Computed values

## CaCu2As2 in P-3m1, (11-20) surface, 8.0 Å film
HSE06 results
average DOS within approximately ±0.2 eV of the Fermi level: 0.437 states/eV per atom

## yttrium aluminum silicide Y2Al3Si2 in C2/m, No. 12, (001) face, 19.3 Å film
PBEsol results
average DOS within approximately ±0.2 eV of the Fermi level: 0.424 states/eV per atom

## La3B2N4, (100) thin film, about 7 Å thick
PBEsol results
average DOS within approximately ±0.2 eV of the Fermi level: 0.353 states/eV per atom

## Ta2Rh3 in Fdd2, (100) surface, 9.4 Å film
r2SCAN results
average DOS within approximately ±0.2 eV of the Fermi level: 0.849 states/eV per atom

## Mg-Sc-Cu compound MgScCu2 in Fm-3m, No. 225
optB88-vdW results
average DOS within approximately ±0.2 eV of the Fermi level: 0.701 states/eV per atom
average electron speed at the Fermi level: 4.867 10⁵ m/s

## HfSeTe in P-3m1, sheet, 2 layers
LDA results
average DOS within approximately ±0.2 eV of the Fermi level: 0.214 states/eV per atom

## zirconium aluminum phosphide Zr6Al2P in P-62m, No. 189, (10-10) face, 13.0 Å film
r2SCAN results
average DOS within approximately ±0.2 eV of the Fermi level: 0.910 states/eV per atom

## Fe-Ni-Cu compound Fe2Ni3Cu in P4/mmm, No. 123, (110) face, 3.5 Å film
PBEsol results
average DOS within approximately ±0.2 eV of the Fermi level: 1.195 states/eV per atom
degree of spin polarisation around E_F: -61.33 %
largest on-site spin moment: 2.913 μ_B

## Sc-Pt-Al compound ScPtAl in Pnma, No. 62, (001) face, 3.8 Å film
r2SCAN+SOC results
average DOS within approximately ±0.2 eV of the Fermi level: 0.615 states/eV per atom

## Fe-Al compound Fe3Al, (10-10) thin film, about 9 Å thick ({10-10} on the underlying hexagonal axes)
PBEsol results
average DOS within approximately ±0.2 eV of the Fermi level: 1.067 states/eV per atom
degree of spin polarisation around E_F: -6.20 %
largest on-site spin moment: 2.285 μ_B

## chromium boride CrB4 in Pnnm, No. 58, (001) face, 4.2 Å film
PBEsol results
average DOS within approximately ±0.2 eV of the Fermi level: 0.489 states/eV per atom
degree of spin polarisation around E_F: -1.96 %
largest on-site spin moment: 0.779 μ_B

## Ba3Sr3Ca in P63/m, (0001) surface, 13.7 Å film
vdW-DF-cx results
average DOS within approximately ±0.2 eV of the Fermi level: 1.114 states/eV per atom

## Sc-Ti-Ir compound ScTiIr in Pnma, No. 62, (001) face, 7.7 Å film
HSE06 results
average DOS within approximately ±0.2 eV of the Fermi level: 0.631 states/eV per atom

## Au2Ag3 in C2/m
MS1 results
average DOS within approximately ±0.2 eV of the Fermi level: 0.259 states/eV per atom

## Pd-Au-Bi compound Pd2AuBi, (110) thin film, about 9 Å thick, with Ag for the outermost Au
r2SCAN results
remark: doubtful
average DOS within approximately ±0.2 eV of the Fermi level: 0.423 states/eV per atom

## AuAg2In in P-3m1, (11-20) surface, 9.1 Å film
r2SCAN+rVV10 results
average DOS within approximately ±0.2 eV of the Fermi level: 0.306 states/eV per atom

## AlB2-type GdB2, (11-20) face, 6.5 Å film
PBEsol results
average DOS within approximately ±0.2 eV of the Fermi level: 0.534 states/eV per atom
degree of spin polarisation around E_F: -18.32 %
largest on-site spin moment: 6.979 μ_B

## niobium tungsten titanium oxide Nb2WTiO8 in Cmmm, No. 65, (010) face, 6.9 Å film
HSE06 results
average DOS within approximately ±0.2 eV of the Fermi level: 0.236 states/eV per atom

## Pd-Ag-Zn compound Pd8AgZn2 in Immm, No. 71, (001) face, 11.9 Å film
HSE06 results
average DOS within approximately ±0.2 eV of the Fermi level: 0.408 states/eV per atom

## zirconium tantalum niobium nitride ZrTa2NbN4 in P4mm, No. 99, (110) face, 8.8 Å film
HSE06 results
average DOS within approximately ±0.2 eV of the Fermi level: 0.278 states/eV per atom

## Ag2H2F5 in Immm, No. 71, (010) face, 4.8 Å film
r2SCAN+SOC results
average DOS within approximately ±0.2 eV of the Fermi level: 0.528 states/eV per atom

## Fe-Pd-Cu compound FePd5Cu6 in Immm, No. 71, (001) face, 17.2 Å film
WC results
average DOS within approximately ±0.2 eV of the Fermi level: 0.595 states/eV per atom
degree of spin polarisation around E_F: -40.37 %
largest on-site spin moment: 3.219 μ_B

## cobalt palladium silicide CoPdSi in P4/nmm, No. 129, (100) face, 14.0 Å film
r2SCAN results
average DOS within approximately ±0.2 eV of the Fermi level: 0.564 states/eV per atom
degree of spin polarisation around E_F: -23.83 %
largest on-site spin moment: 1.455 μ_B

## Zr-Ru-Pd-Ga compound ZrRuPdGa in I-4m2, No. 119, (100) face, 4.2 Å film
r2SCAN results
average DOS within approximately ±0.2 eV of the Fermi level: 0.622 states/eV per atom